Calculated properties

compound, space group, case, experimental value, method, remark, result
GaInO₄Zn, "P2/m, #10", "Ga_Zn-Si_Ga associate, compositionally ordered alloy", -, PBE0, -, binding energy (positive if they attract) (Ga_Zn(+1) + Si_Ga(+1) → Ga_Zn–Si_Ga(+2)) -0.27 eV
AgAlGe₂O₆, "C2/c, #15", "Hᵢ, in equilibrium with the host's decomposition products", -, r²SCAN with HSE06 band edges, -, formation energy with Fermi level in mid gap 1.12 eV
polar orthorhombic HfO₂, "Pca2₁, #29", "interstitial Cu diffusion, charge state +1", -, r²SCAN, -, migration barrier (along [0 0 1]) 1.09 eV; upper bound on the migration barrier (within the (0 1 0) plane) 1.60 eV; upper bound on the migration barrier (in all three dimensions) 2.64 eV
Ca₂GeN₄Si, "I-4, #82", "Al_Si, in equilibrium with the host's decomposition products", -, r²SCAN with HSE06 band edges, -, formation energy with Fermi level in mid gap 0.47 eV
ordered Hf₀.₅Zr₀.₅O₂, "Pc, #7", "Al_Zr-Hᵢ associate, compositionally ordered alloy", -, HSE, shallow levels aren't counted, highest stable charge 1 e; lowest stable charge -2 e
LiZnPO4·H2O, Pna21, "(100) surface, ending in H (out of H2O) over OH (out of H2O), O, Zn and PO, from the bulk band edges", -, HSE, -, ionization potential 8.21 eV
InVO4, Cmcm, -, -, r²SCAN, -, calculated least direct gap 3.60 eV
SnB2S4, P21/c, "(100) surface, ending in S over Sn, from the bulk band edges", -, r²SCAN, -, electron affinity 3.81 eV
double perovskite InO₆Sr₂Ta, -, "N_O, on the 4e position, fractional coordinates 0.26, 0.71, 0.04", -, HSE, -, transition level above valence band (+3/+2) 0.94 eV; transition level below conduction band (+3/+2) 4.91 eV; transition level above valence band (+2/0) 1.84 eV; transition level below conduction band (+2/0) 4.00 eV; transition level above valence band (0/-1) 2.03 eV; transition level below conduction band (0/-1) 3.81 eV
zinc-blende CdSe, -, Y_Cd, -, DD-RSH-CAM, -, transition level above valence band (+1/0) 2.00 eV; transition level below conduction band (+1/0) 0.01 eV
wurtzite InSb, -, Te_Sb, "InSb (F-43m): defect level below the conduction band = 0.6 meV, or 0.0006 eV (for Te, donor), defect level below the conduction band = 1 meV (for Te, shallow donor, approximate)", r²SCAN+rVV10 with HSE06 band edges, -, transition level above valence band (+1/0) 0.37 eV; transition level below conduction band (+1/0) 0.00 eV
(10-1) AgCrF₄ surface, "P2₁/c, #14", "outermost layer F, subsurface F and AgCr", -, r²SCAN+U, -, moment within spheres of topmost atoms (Cr) 2.31 μB
ordered Zr₀.₅Ti₀.₅Se₂, "C2/m, #12", -, -, r²SCAN+rVV10, -, layer thickness between outermost nuclei 3.13 Å; layer strain when freed 0.0 %; layer spacing in the crystal 6.13 Å; shortest contact between layers 3.64 Å
Zr2Si0.25Ir0.75, I4/mcm, random alloy, -, r²SCAN, -, energy of formation -0.72 eV per atom
(210) AgCaSb surface, "Pnma, #62", "outermost layer Sb, subsurface Ca", -, r²SCAN, -, tensile surface stress averaged over directions 0.4 N/m
(10-10) CCrHf surface, "P-62m, #189", "outermost layer Hf, subsurface C", -, r²SCAN, -, outer atoms move out from slab middle (Hf) -0.04 Å
BiCu₂LaO₂S₂, "P4mm, #99", "Sn_Bi, growth conditions giving the lowest defect formation energy", -, r²SCAN with HSE06 band edges, -, formation energy with Fermi level at valence band top (charge 0) 2.20 eV; formation energy with Fermi level at valence band top (charge -1) 2.23 eV
ScNi2, Fd-3m, "(110) surface, ending in Ni over ScNi", -, r²SCAN, -, work function 4.17 eV
laurite (RuS₂), -, "(100) slab, outermost layer S, subsurface Ru", -, r²SCAN, -, outer atoms move out from slab middle (S) -0.04 Å
Y4N2S3, Pnnm, "N vacancy, in the growth that favours it most", -, r²SCAN with HSE06 band edges, further charges may be stable, formation energy with Fermi level in mid gap -0.80 eV
Bi₂DyIO₄, "P4/mmm, #123", Eu_Bi, -, r²SCAN with HSE06 band edges, further charges may be stable, unpaired electrons (charge 0) 6; unpaired electrons (charge -1) 7
(100) BiNiZr surface, "F-43m, #216", "outermost layer Ni, subsurface ZrBi", -, r²SCAN, -, work function 4.04 eV
(10-11) CaIr₂O₆ surface, "P-31m, #162", "outermost layer O, subsurface O and Ir", -, r²SCAN, -, surface energy 1.06 J/m²
(101) As₄SiSnZn₂ surface, "I-4, #82", "outermost layer Zn, subsurface As, from the bulk band edges", -, r²SCAN, -, electron affinity 4.04 eV
BaSb₂Se₄, "P2₁/c, #14", "La_Ba, at (0.34, 0.7, 0.9), Wyckoff 4e, for the growth condition that minimizes the defect's E_f", -, r²SCAN+rVV10 with HSE06 band edges, further charges may be stable, formation energy with Fermi level at valence band top (charge +1) -0.76 eV
PdSe₄Te, "C2/m, #12", -, -, r²SCAN+rVV10, -, nearest neighbours (Se–Se) 2.43 Å; nearest neighbours (Pd–Se) 2.49 Å; nearest neighbours (Te–Se) 2.81 Å
Ba₃O₆Sc₂, "I4/mmm, #139", "V_O[0], at (0, 0.5, 0.09), Wyckoff 8g, in the O-rich regime", -, r²SCAN, -, unrelaxed formation energy 6.84 eV
(010) AgBHg₂S₄ surface, "Pmn2₁, #31", "outermost layer S, subsurface Ag", -, r²SCAN, -, surface energy 0.26 J/m²
FO₃ScTe, "Pnna, #52", "Cl_O, on the 8e position, fractional coordinates 0.05, 0.16, 0.35", -, HSE, -, transition level above valence band (+1/0) 2.92 eV; transition level below conduction band (+1/0) 1.67 eV; transition level above valence band (0/-1) 2.95 eV; transition level below conduction band (0/-1) 1.64 eV
(001) ordered MgSe₀.₂S₀.₈ surface, "I4/mmm, #139", "outermost layer MgS, subsurface MgS, MgS and MgS, from the bulk band edges", -, HSE, -, ionization potential 5.76 eV
K(NH3)2NH2, C2221, "(110) surface, ending in H over H and NH3", -, r²SCAN+rVV10, -, outer atoms move out from slab middle (H) 0.20 Å
(110) Fe₄P₁₂Y surface, "Im-3, #204", "outermost layer P, subsurface 2 P", -, r²SCAN, -, work function 4.82 eV